Crystal, System, Functional, Remark, E_form from 0.25 perovskite-type BaTiO3 and 0.75 perovskite-type NdAlO3 [meV per formula unit]
perovskite BaTiO3 with 6 Ba replaced by Nd and 6 Ti by Al in a supercell of 8 formula units, "single SQS, relaxed to zero stress", r2SCAN+rVV10, not checked against measurements, 173.1